{"formula": "Hf3TiS8", "case": "sheet", "xc": "PBEsol", "ionization potential [eV]": 6.14}
{"formula": "face-centered cubic Ir", "xc": "vdW-DF", "elastic constant C44 [GPa]": 227.3, "measured": "C44 = 256 GPa (single crystal, 300 K)"}
{"formula": "Hf3ZrO8", "sg": "P-42m", "case": "-2.4% biaxial strain in the (001) plane", "xc": "PBEsol", "volume [Å³ per atom]": 10.5}
{"formula": "HfRuP", "sg": "P-62m", "xc": "PBE", "density of states within about 0.2 eV of the Fermi level [states/eV per atom]": 0.587}